First-principles data

formula  symmetry  method  remark  mixing energy relative to SnO2 and ZrO2 in the Pa-3 structure [meV per atom]
Zr3SnO8  R-3, #148  rigid-ion Morse (force field)  doubtful: the cell and its end members may not have kept one structure  -12.08